First-principles data

At the r2SCAN level, a Ga atom (bonded to 4 O; to 5 O without the defect; 3.00 Å from the defect) at interstitial H (charge -1; as H on metal; nearest metals In at 1.9 Å, In at 2.0 Å, Ga at 3.0 Å, Ga at 3.2 Å and In at 3.4 Å) in amorphous 2:3:1 indium-gallium-zinc oxide (remark: not checked against measurements; a learned potential made the glass; the structure isn't a minimum in HSE06; usually not the lowest form at this charge; without the cell's charged background, about 0.2 eV higher per unit of positive charge; with the core hole its sign may differ) shows an initial-state Ga 1s binding-energy shift (relative to its element's mean in the defect-free film) of 0.46 eV and an initial-state Ga 1s binding-energy shift (relative to the same atom without the defect) of 0.11 eV. According to DD-r²SCAN + one-dimensional multiphonon theory with HSE06 coupling, Au_Hf in HZO (space group Pc) (total magnetic moment 0 μB for q = -1 and 1 μB for q = -2) (remark: the host also self-traps holes; other routes probably dominate; depends on where the coupling is taken; such values missed their lab check badly, and real capture can be far faster) has a direct multiphonon capture cross-section at 300 K (hole capture at charge -2) of 2.3e-22 cm². According to r2SCAN, cleavage through a sheet of S on Si sites in the (001) plane of MoSi2 (space group I4/mmm) (C11b structure, 2.44 S per nm² or 1 per 4 primitive cells of the plane, neutral cell, cut between atomic planes 1.33 Å apart, with Si outermost on both sides) has a traction (at a rigid opening of 2.2 Å) of 4.05 GPa. According to transition-state theory on RPBE//r²SCAN+rVV10, the etch step *TiF2 + *F → TiF3(g) (the Ti is an adatom, and takes F from the terrace) on Ti(0001) with a terrace F coverage of 7.6 nm⁻² (lateral cell area of 1.19 nm²) (remark: not checked against measurements; a higher saddle may lie on the way; its electronic state is in doubt; r2SCAN+rVV10's magnetism here may be an artefact; the products lie above the transition state) has a log10 of the rate constant of crossing the barrier in s⁻¹ (25 °C) of 1.1, a log10 of the rate constant of crossing the barrier in s⁻¹ (250 °C) of 6.4 and a log10 of the rate constant of crossing the barrier in s⁻¹ (600 °C) of 9.2. At the PBEsol on rescaled r²SCAN geometries (VASP) level, hafnium on a silver site at a coherent twin boundary (CTB) on (111) in elemental silver (space group Fm-3m) (remark: not checked against measurements) shows a segregation energy (on the site nearest the fault plane, negative if bound) of 0.031 eV and a segregation energy (on the lowest site near the fault, negative if bound) of -0.003 eV. At the HSE06 level, an O atom (bonded to 3 Al at 1.70 to 1.93 Å; 5.0 Å from the defect's centre; 5.2 Å into the amorphous Al2O3 from the interface) at an O vacancy (charge 0; 0.8 Å into the amorphous Al2O3 from the interface) in a stack of overlayer of Al2O3 on (001)-oriented In0.5Ga0.5As terminated by cations (remark: one small model of the interface; the alloy is an ordered stand-in; atoms move off their sites) shows an intrinsic-atomic-orbital (IAO) charge of O (ground state) of -0.89 e. At the optB88-vdW//rev-vdW-DF2 level, the reaction Ni(iPr-dad)2(g) + 42/5 chd(g) → Ni(s) + 42/5 C6H6(g) + 6 C2H4(g) + 4 HCN(g) + 52/5 H2(g) (chd: 1,3-cyclohexadiene, iPr-dad: 1,4-diisopropyl-1,4-diazabutadiene) (remark: this method missed its lab check, putting depositions too far uphill) shows an electronic reaction energy of 8.98 eV, a reaction free energy with each gas at 1 bar (200 °C) of -6.92 eV, a reaction free energy with each gas at 1 bar (300 °C) of -9.62 eV and a reaction free energy with each gas at 1 bar (400 °C) of -12.35 eV. At the HSE06-D3(BJ)//r²SCAN+rVV10 level, the reaction PH3(g) → PH2* + H* (dissociative adsorption; PH2 goes to the Ga atom and H to the N atom) at two bonded surface atoms (bare Ga and bare N) on clean GaAs(110) surface (1.35 nm² slab cell) (remark: r2SCAN+rVV10 missed its lab check on barriers) shows an activation barrier (from the adsorbed state) of 1.02 eV, a transition-state energy (relative to the separated reactants) of 0.07 eV and a reverse barrier of 1.86 eV.